DFT results

- 4H-SiC in P63mc, Cl on C's site next to vanadium (V, which isn't a vacancy) on Si's site, 4H polytype, charge -1, spin 3/2, on the hexagonal site of C and the hexagonal site of Si, about Cs symmetry, nucleus: C with 4 Si at 1.87 to 1.90 Å, 3.3 Å from the atom with the most spin, mean of 2 alike: r2SCAN on HSE06 geometries (remark: in a test radical the isotropic part was over 25% off the all-electron value) carbon-13 contact hyperfine coupling 7.08 MHz, anisotropic ¹³C HFC A$_{aniso}$ (A∥ = A$_{iso}$ + 2A_aniso) 1.14 MHz
- cubic diamond (carbon), Be–vacancy pair ($\mathrm{Be_{C}}$–$\mathrm{V_{C}}$), charge +1, spin 1/2, about Cs symmetry, nucleus: C with 4 C at 1.52 to 1.56 Å, 3.99 Å from the atom with the most spin, mean of 4 alike: DD-PBE0 on HSE06 geometries (remark: may not be the lowest state of this charge) carbon-13 contact hyperfine coupling 12.1 MHz, anisotropic ¹³C HFC A$_{aniso}$ (A∥ = A$_{iso}$ + 2A_aniso) 1.89 MHz, site spin magnetisation (Voronoi-cell integration) 0.015 electrons